Simulation summary

Crystal  Symmetry  Functional  Result
C14H9BrN4O  C2/m  r2SCAN+rVV10 shifted to the HSE06 gap  static index of refraction (electronic only) 1.89; ion-clamped dielectric constant 3.57; 589 nm refractive index 1.98; birefringence Δn at long wavelengths 0.633; birefringence at 589 nm 0.751; constringence 13
AlYSe₃  #6  r2SCAN+rVV10 shifted to the HSE06 gap  static index of refraction (electronic only) 2.39; ion-clamped dielectric constant 5.73; 589 nm refractive index 2.57; birefringence Δn at long wavelengths 0.122; birefringence at 589 nm 0.194; direct-transition absorption onset at α = 1 × 10⁴ cm⁻¹ 2.56 eV
Tl2SbOF5  I4mm  r2SCAN+rVV10 shifted to the HSE06 gap  static index of refraction (electronic only) 1.77; ion-clamped dielectric constant 3.14; 589 nm refractive index 1.81; birefringence Δn at long wavelengths 0.027; birefringence at 589 nm 0.037; constringence 28
C5H4N2O5Sr  P21/c  r2SCAN+rVV10 shifted to the HSE06 gap  static index of refraction (electronic only) 1.77; ion-clamped dielectric constant 3.12; 589 nm refractive index 1.80; birefringence Δn at long wavelengths 0.271; birefringence at 589 nm 0.303; constringence 29